DFT results

| crystal | symmetry | theory | shear modulus (Hill average) [GPa] | Young's modulus (Hill average) [GPa] | highest zone-centre vibration of the computed cell [cm⁻¹] | energy of mixing from Ag4TiTe4 and Ag4TiS4 in the I-42m structure [meV/atom] | Poisson's ratio (Hill average) | longitudinal speed of sound in a polycrystal [km/s] |
|---|---|---|---|---|---|---|---|---|
| Ag4S2Te2Ti | C2 | PET-OMat-S (machine-learned potential) | 14.39 | 38.37 | 362.7 | 0.406 | 0.333 | 3.190 |